Calculated properties

Q: What does rev-vdW-DF2 on r2SCAN+rVV10 geometries give for the reaction Si-O + H2S → Si-SH + H-O of one molecule with one Si-O bond in La2Si2O7 in the amorphous state (at one 1.61 Å bond picked for a low transition state, with the attacked Si bonded to 4 O, and the leaving O to 1 Si and 2 La at angles of 99° and 109° to the bond) (remark: barely checked against measurements; a learned potential made the glass; other bonds change too; probably about 0.2 eV too low, to judge by coupled cluster on molecules; the search is unsure in glasses with a metal; the attacked bond doesn't fully break)?
A: The relative TS energy ΔETS (w.r.t. the gas-phase reactant and guest-free glass) is 1.66 eV.

Task: estimate the HSE06-D3(BJ)//r2SCAN+rVV10 with a ωB97M-V cluster correction result for the etch step (*N)SiF3 + HF(g) + HF(g) → *NH + HF(g) + SiF4(g) (HF breaking the last Si-N back bond, with a second HF as the proton's relay; once the site has reacted with 2 HF) on (0001) surface of β-Si3N4 terminated by OH (6.0 nm⁻²) and NH (6.0 nm⁻²) (1.50 nm² cell) (remark: r2SCAN+rVV10 missed its lab check on barriers; the surface is metastable, as it has a lower form).
Answer: ΔE‡ measured from the separated reactants 0.63 eV

Q: What does PBE0-D3(BJ) on r2SCAN+rVV10 geometries give for the reaction Si-O + H2 → Si-H + H-O of one molecule with one Si-O bond in compacted SiO2 glass (lowest found in a search over such bonds) (remark: barely checked against measurements; the glass is a bond-switching model; probably about 0.2 eV too low, to judge by coupled cluster on molecules)?
A: The relative TS energy ΔETS (w.r.t. the gas-phase reactant and guest-free glass) is 1.65 eV.

Task: estimate the PBE0-D3(BJ) on r2SCAN+rVV10 geometries result for the reaction Si-CH3 + HBr → Si-Br + CH4 of one molecule with one Si-CH3 bond in porous OSG (SiCOH) with CH3/Si = 2/3 (Si27C18O45H54 cell) (at one 1.84 Å bond picked as typical, with the attacked Si bonded to 3 O and 1 C, and the leaving C to 3 H and 1 Si at angles of 110°, 110° and 112° to the bond) (remark: barely checked against measurements; the glass is a bond-switching model; probably about 0.2 eV too low, to judge by coupled cluster on molecules).
Answer: relative TS energy ΔETS (w.r.t. the gas-phase reactant and guest-free glass) 1.67 eV and E_act with respect to the molecule's most favorable state next to the bond 2.02 eV

Task: estimate the rev-vdW-DF2 on r2SCAN+rVV10 geometries result for the reaction Si-N + HBr → Si-Br + H-N of one molecule with one Si-N bond in silicon-rich hydrogenated amorphous silicon nitride (SiN:H) with 13% H (modelled as Si52N56H16) (at one 1.75 Å bond picked as typical, with the attacked Si bonded to 1 H and 3 N, and the leaving N to 3 Si at angles of 108° and 133° to the bond) (remark: barely checked against measurements; the glass is a bond-switching model; probably about 0.2 eV too low, to judge by coupled cluster on molecules; the highest of 2 saddles).
Answer: relative TS energy ΔETS (w.r.t. the gas-phase reactant and guest-free glass) 2.12 eV and E_act with respect to the molecule's most favorable state next to the bond 0.48 eV

Task: estimate the r2SCAN+rVV10 result for the reaction Hf-O + NH3 → Hf-NH2 + H-O of one molecule with one Hf-O bond in amorphous HfAl2O5 (at one 2 Å bond picked as typical, with the attacked Hf bonded to 7 O, and the leaving O to 1 Al and 2 Hf at angles of 103° and 121° to the bond) (remark: barely checked against measurements; a learned potential made the glass; other bonds change too; probably about 0.2 eV too low, to judge by coupled cluster on molecules; the search is unsure in glasses with a metal; the attacked bond doesn't fully break).
Answer: relative TS energy ΔETS (w.r.t. the gas-phase reactant and guest-free glass) 2.40 eV and E_act with respect to the molecule's most favorable state next to the bond 1.76 eV

Task: estimate the PBE0-D3(BJ) on r2SCAN+rVV10 geometries result for the reaction Ge-Ge + NH3 → Ge-NH2 + H-Ge of one molecule with one Ge-Ge bond in amorphous GeSe (mean over 3 typical bonds) (remark: barely checked against measurements; a learned potential made the glass; probably about 0.2 eV too low, to judge by coupled cluster on molecules; many such bonds gave no path; at some sites the attacked bond doesn't fully break; at some sites it includes a lasting rearrangement of the glass).
Answer: relative TS energy ΔETS (w.r.t. the gas-phase reactant and guest-free glass) 2.35 eV

Q: What does r2SCAN+rVV10 give for the reaction Ti-O + H2S → Ti-SH + H-O of one molecule with one Ti-O bond in TiO2 in the amorphous state (mean over 2 typical bonds) (remark: barely checked against measurements; a learned potential made the glass; probably about 0.2 eV too low, to judge by coupled cluster on molecules; the search is unsure in glasses with a metal; many such bonds gave no path; the molecule may have easier ways to react; at some sites the attacked bond doesn't fully break; at some sites it includes a lasting rearrangement of the glass)?
A: The relative TS energy ΔETS (w.r.t. the gas-phase reactant and guest-free glass) is 3.49 eV.